Simulation summary

[DFT (PBEsol)] TiMoRu6 (space group P-6m2): a-axis length = 5.449 angstrom, cell length c = 4.287 angstrom, theoretical density = 11.30 g/cc, average nearest-neighbor distance ⟨d_NN⟩ = 2.655 angstrom, d_min(Ti–first shell) = 2.649 angstrom, first-shell Ti bond distance (max.) = 2.724 angstrom